Simulation summary

| Compound | System | Method | Remark | Result |
|---|---|---|---|---|
| surface reaction SiF2(CH3)2_ads → SiF2CH3_ads + CH3_ads over Mo(110) | - | RPBE//rev-vdW-DF2 | DFT didn't follow the whole path | transition-state energy referenced to the vapour-phase reactant 1.30 eV |
| the reaction SiCl4* → SiCl3* + Cl* on Si-terminated tetragonal MoSi2(112) precovered with 12.1 O per nm² | 1.24 nm² cell | r2SCAN+rVV10//rev-vdW-DF2 | the same calculation in rev-vdW-DF2 missed its lab check on clean surfaces' barriers; the layer has a lower arrangement that the search missed; the surface itself rearranges; may include a further rebuilding of the surface | transition-state energy referenced to the vapour-phase reactant 0.95 eV; change in transition-state energy from the clean surface, with both energies relative to the gas 0.42 eV |
| the reaction Ru(PhEt)(chd)* → Ru(cyclo[C(CHCH3)CHCHCHCHCH])(chd)* + H* on Ru(0001) precovered with 0.6 PhEt per nm² | 1.59 nm² cell, PhEt: ethylbenzene, chd: 1,3-cyclohexadiene | RPBE//rev-vdW-DF2 | any barrier to entering the layer is left out | transition-state energy referenced to the vapour-phase reactant 1.27 eV |
| reaction HCl* → Cl* + H* on Si-terminated CoSi2(111) precovered with 2.0 Co(Cp) per nm² | surface cell area 1.49 nm² | r2SCAN+rVV10//rev-vdW-DF2 | the same calculation in rev-vdW-DF2 missed its lab check on clean surfaces' barriers; the barrier may be too low, as DFT didn't follow the whole path; any barrier to entering the layer is left out | transition-state energy referenced to the vapour-phase reactant -0.63 eV |
| CH3CH2CH3(ads) → CH3CH2CH2(ads) + H(ads) on NiSi(111) with mixed Ni/Si termination | - | RPBE//rev-vdW-DF2 | - | transition-state energy referenced to the vapour-phase reactant 1.48 eV |
| surface decomposition of SiBr3CH3* to SiBr2CH3* + Br* on the Si termination of TiSi2(111) in the C54 phase | - | RPBE//rev-vdW-DF2 | - | transition-state energy referenced to the vapour-phase reactant 1.03 eV |
| surface decomposition of CH2NH* to CHNH* + H* on the Si termination of TaSi2(10-12) | - | r2SCAN+rVV10//rev-vdW-DF2 | the same calculation in rev-vdW-DF2 missed its lab check | transition-state energy referenced to the vapour-phase reactant -1.37 eV |
| reaction Rh(EtCp)(chd)* → Rh(cyclo[C(CHCH3)CHCHCHCH])(chd)* + H* on Rh(111) precovered with 10.2 H per nm² | 1.57 nm² cell, chd: 1,3-cyclohexadiene | RPBE//rev-vdW-DF2 | any barrier to entering the layer is left out | transition-state energy referenced to the vapour-phase reactant 1.36 eV |
| the reaction Ir(EtCp)(cod)* → Ir(cyclo[CCH2CH2CHCHCH2CH2CH])(EtCp)* + H* on Ir(111) precovered with 1.2 (EtCp) per nm² | 1.61 nm² cell, cod: 1,5-cyclooctadiene | RPBE//rev-vdW-DF2 | any barrier to entering the layer is left out | transition-state energy referenced to the vapour-phase reactant 1.86 eV |
| reaction Cu(hfac)(vtms)* → Cu(vtms)* + hfac* on Al-terminated θ-CuAl2(001) precovered with 5.5 CH3 per nm² | 1.83 nm² cell, hfac: hexafluoroacetylacetonate, vtms: vinyltrimethylsilane, SiC5H12 | RPBE//rev-vdW-DF2 | the surface itself rearranges; the layer rearranges into a higher form than its reference, and a lower one may exist | transition-state energy referenced to the vapour-phase reactant 1.46 eV; change in transition-state energy from the clean surface, with both energies relative to the gas 2.61 eV |
| dissociation of adsorbed C2H6 into adsorbed C2H5 and H on Pt(111) | - | RPBE//rev-vdW-DF2 | - | transition-state energy referenced to the vapour-phase reactant 1.09 eV |